## IrSbS (Pmn21)
PW91 results
remark: doubtful
conduction-band effective mass: 0.50 mₑ

## Sr2OI2 (Ibam, #72)
GGA-PBE results
conduction-band effective mass: 0.30 mₑ

## Zn2CdSn3O6 (zinc cadmium tin oxide) (Cm, #8)
GGA-PBE results
conduction-band effective mass: 0.19 mₑ

## Sb2SeSI2 (Pmn2_1, #31)
RPBE results
conduction-band effective mass: 0.39 mₑ

## Li2BiAsO6 (R3)
LDA results
conduction-band effective mass: 0.45 mₑ

## InSbSe3 (R3m)
r²SCAN+D4 results
conduction-band effective mass: 0.18 mₑ

## ordered Ba0.5Sr0.5TiO3 (I4mm, #107)
PW91 results
conduction-band effective mass: 0.61 mₑ

## MgBeO2 (magnesium beryllium oxide) (Cm, #8)
GGA-PBE results
conduction-band effective mass: 0.42 mₑ

## Mg2Hf2ZrTiO10 (Cm)
GGA-PBEsol results
remark: doubtful
conduction-band effective mass: 5.31 mₑ

## ordered Na0.75Li0.25GaS2 (P-4, #81)
GGA-PBEsol results
conduction-band effective mass: 0.29 mₑ

## SnPtS4 (tin platinum sulfide) (P2/m, #10)
PBE+D3(BJ) results
conduction-band effective mass: 0.47 mₑ

## NaLi2Cu3Cl6 (sodium lithium copper chloride) (P31m, #157)
LDA results
conduction-band effective mass: 0.31 mₑ

## WSSe (R3m), sheet, 2 layers
LDA results
remark: doubtful
conduction-band effective mass: 0.36 mₑ

## BiSb3Se4Te2 (Pm, #6)
r²SCAN results
conduction-band effective mass: 0.12 mₑ

## Li3GaAlInO6 (Cm, #8)
r²SCAN results
conduction-band effective mass: 0.47 mₑ

## In4AlPAs4 (Imm2)
vdW-DF results
remark: doubtful: the gap is so narrow that the bands may be inverted
conduction-band effective mass: 0.03 mₑ

## Al4SbAs3 (P-43m)
rSCAN results
conduction-band effective mass: 0.19 mₑ

## AuSbO4 (C2/c, #15)
GGA-PBEsol results
remark: doubtful
conduction-band effective mass: 3.10 mₑ

## ordered LiTa0.5Nb0.5O3 (R-3, #148)
WC results
conduction-band effective mass: 0.60 mₑ

## ordered In0.5Ga0.5ScO3 (Cm, #8)
SCAN results
conduction-band effective mass: 0.40 mₑ

## ordered Na1.75Li0.25Se (P-43m, #215)
PBE+D3 results
conduction-band effective mass: 0.24 mₑ

## Pb5SnO6 (Pm), sheet, 2 layers
rVV10 results
conduction-band effective mass: 0.46 mₑ

## TaVNb2O10 (tantalum vanadium niobium oxide) (Pm, #6)
GGA-PBEsol results
remark: doubtful
conduction-band effective mass: 1.73 mₑ

## ordered SnTe0.25S0.75Se (P3m1, #156), nanosheet, 1 monolayer
r²SCAN+D3(BJ) results
conduction-band effective mass: 0.32 mₑ